We ran rev-vdW-DF2 on CH3CNCH2(ads) on IrAl(110) with Al/Ir termination and found that its nearest surface Ir distance from adsorbate C is 2.05 Å, its nearest surface Al distance from adsorbate N is 1.91 Å, its C–H bond length in the adsorbate is 1.10 Å, its longest C-N bond length in the adsorbate is 1.46 Å and its d(C–C) in the adsorbate is 1.50 Å.

When the CCCH2CH2CCHCH2CH2 ring adsorbed on Ir(211) is calculated with rev-vdW-DF2, the nearest surface Ir distance from adsorbate C is 2.01 Å and the max. C-C bond length (adsorbate) is 1.56 Å.

When CH2NC adsorbed on Si-terminated IrSi(011) (axes b < a < c) is calculated with rev-vdW-DF2, the nearest surface Ir distance from adsorbate C is 2.01 Å, the nearest surface Si distance from adsorbate C is 1.94 Å, the longest C-N bond length in the adsorbate is 1.46 Å and the C–H bond length in the adsorbate is 1.10 Å.